At the DFT (r2SCAN) level, F on O's site in amorphous InGaZnO4 of low density (4.75 g/cm³) (charge +1, as a fluoride ion, with F bonded to Ga at 1.92 Å, In at 2.21 Å, In at 2.45 Å) (remark: a learned potential made the glass) shows a highest harmonic wavenumber of the defect's atoms, with the host held of 434 cm-1 and a Bader charge of that F of -0.79 e.

At the DFT (r2SCAN) level, N_O in amorphous In-Ga-Zn-O (In:Ga:Zn = 4:1:1) (charge -1, as a nitride ion, with N bonded to Ga at 1.87 Å, Ga at 1.88 Å, In at 2.12 Å) (remark: a learned potential made the glass) shows a highest harmonic wavenumber of the defect's atoms, with the host held of 724 cm-1 and a Bader charge of that N of -1.58 e.

According to DFT (r2SCAN), fluorine incorporated in place of oxygen in an amorphous Ga-Zn-O network (Ga-to-Zn ratio of 5 to 1) (q = +1, fluoride, d(F–Ga) = 1.93 Å, 2.17 Å, 2.20 Å) (remark: a learned potential made the glass) has a highest harmonic wavenumber of the defect's atoms, with the host held of 399 cm-1 and a Bader charge of that F of -0.79 e.

At the DFT (r2SCAN) level, Cl_O in amorphous In-Ga-Zn-O (In:Ga:Zn = 2:3:1) (charge -1, as a chloride ion, with two electrons trapped near it, with Cl bonded to In at 2.53 Å, Zn at 2.68 Å) (remark: a learned potential made the glass; the ion has left its site, so it's more like an interstitial near a neutral vacancy) shows a highest harmonic wavenumber of the defect's atoms, with the host held of 243 cm-1 and a Bader charge of that Cl of -0.67 e.

At the DFT (r2SCAN) level, a substitutional fluorine impurity (F_O) in amorphous Ga2O3 (q = +1, fluoride, d(F–Ga) = 1.92 Å, 2.17 Å, 2.23 Å) (remark: a learned potential made the glass) shows a highest harmonic wavenumber of the defect's atoms, with the host held of 412 cm-1 and a Bader charge of that F of -0.80 e.

At the DFT (r2SCAN) level, chlorine incorporated in place of oxygen in an amorphous In-Ga-O network (In-to-Ga ratio of 1 to 1) (charge +1, as a chloride ion, with Cl bonded to Ga at 2.25 Å, In at 2.61 Å) (remark: a learned potential made the glass) shows a highest harmonic wavenumber of the defect's atoms, with the host held of 319 cm-1 and a Bader charge of that Cl of -0.65 e.

According to DFT (r2SCAN), fluorine interstitial (F_i) in amorphous Ga-Zn oxide with Ga:Zn = 2:1 (q = -1, Ga–F–Zn bridging fluoride, 1.96 Å to Ga and 1.99 Å to Zn) (remark: a learned potential made the glass) has a highest harmonic wavenumber of the defect's atoms, with the host held of 404 cm-1 and a Bader charge of that F of -0.79 e.

According to DFT (r2SCAN), interstitial Cl in amorphous In-Ga-Zn-O with an In:Ga:Zn atomic ratio of 1:2:1 (charge -1, as a chloride ion, with Cl bonded to In at 2.57 Å, In at 2.82 Å) (remark: a learned potential made the glass) has a highest harmonic wavenumber of the defect's atoms, with the host held of 244 cm-1 and a Bader charge of that Cl of -0.68 e.

At the DFT (r2SCAN) level, F_O in amorphous In-Ga-Zn-O (In:Ga:Zn = 5:1:3) (charge +1, as a fluoride ion, with F bonded to In at 2.14 Å, In at 2.15 Å, Zn at 2.47 Å) (remark: a learned potential made the glass) shows a highest harmonic wavenumber of the defect's atoms, with the host held of 399 cm-1 and a Bader charge of that F of -0.79 e.

At the DFT (r2SCAN) level, fluorine incorporated in place of oxygen in an amorphous In-Zn-O network (In-to-Zn ratio of 1 to 1) (charge state +1, fluoride ion, bond lengths F–Zn 2.09 Å, F–In 2.27 and 2.28 Å) (remark: a learned potential made the glass) shows a highest harmonic wavenumber of the defect's atoms, with the host held of 319 cm-1 and a Bader charge of that F of -0.81 e.

At the DFT (r2SCAN) level, F_O in amorphous In-Ga-Zn-O (In:Ga:Zn = 1:4:1) (charge -1, as a fluoride ion, with two electrons trapped near it, with F bonded to Ga at 1.90 Å, In at 2.20 Å) (remark: a learned potential made the glass; the ion has left its site, so it's more like an interstitial near a neutral vacancy) shows a highest harmonic wavenumber of the defect's atoms, with the host held of 434 cm-1 and a Bader charge of that F of -0.79 e.

According to DFT (r2SCAN), interstitial F in amorphous In-Ga-Zn-O with an In:Ga:Zn atomic ratio of 1:3:6 (charge state -1, fluoride ion, bond lengths F–In 2.11 Å, F–Zn 2.16 and 2.26 Å) (remark: a learned potential made the glass) has a highest harmonic wavenumber of the defect's atoms, with the host held of 418 cm-1 and a Bader charge of that F of -0.81 e.

At the DFT (r2SCAN) level, absorbed moisture (a single H2O, molecular or as two -OH groups) in amorphous indium-gallium-zinc oxide with a metal atom ratio of 4:2:3 (charge 0, as two hydroxyls, with O bonded to Zn at 2.02 Å, In at 2.18 Å, In at 2.43 Å, and O bonded to Zn at 2.01 Å, Zn at 2.07 Å, In at 2.42 Å) (remark: a learned potential made the glass) shows a highest harmonic wavenumber of the defect's atoms, with the host held of 3348 cm-1 and a mean Bader charge of that O of -1.29 e.

At the DFT (r2SCAN) level, nitrogen incorporated in place of oxygen in an amorphous In-Zn-O network (In-to-Zn ratio of 1 to 2) (charge -1, as a nitride ion, with N bonded to Zn at 1.93 Å, Zn at 1.96 Å, In at 2.11 Å, In at 2.26 Å) (remark: a learned potential made the glass) shows a highest harmonic wavenumber of the defect's atoms, with the host held of 646 cm-1 and a Bader charge of that N of -1.53 e.

According to DFT (r2SCAN), Cl_O in amorphous In-Ga-Zn-O (In:Ga:Zn = 2:2:1) (charge -1, as a chloride ion, with two electrons trapped near it, with Cl bonded to In at 2.62 Å, In at 2.68 Å, In at 2.80 Å) (remark: a learned potential made the glass; in a larger cell the conduction band may take its electrons) has a highest harmonic wavenumber of the defect's atoms, with the host held of 247 cm-1 and a Bader charge of that Cl of -0.70 e.

According to DFT (r2SCAN), F on O's site in amorphous In-Ga-Zn oxide (In:Ga:Zn = 2:1:1) (charge -1, as a fluoride ion, with two electrons trapped near it, with F bonded to In at 2.22 Å, In at 2.25 Å, Zn at 2.25 Å) (remark: a learned potential made the glass; in a larger cell the conduction band may take its electrons) has a highest harmonic wavenumber of the defect's atoms, with the host held of 329 cm-1 and a Bader charge of that F of -0.81 e.